Computed values

compound	symmetry	system	theory	remark	result
cubic cesium zirconium iodide	-	Ba_Cs center, 25% Ba substitution	DFT-PBEsol	doubtful: the result may have an error that comes from the set-up or the analysis	mean distance from the doped site to its 12 nearest neighbours 3.960 Å
Si₇C₃Ge₄	No. 44	-	DFT-PBEsol	-	lattice constant a 3.523 Å; lattice constant b 3.531 Å; lattice constant c 35.51 Å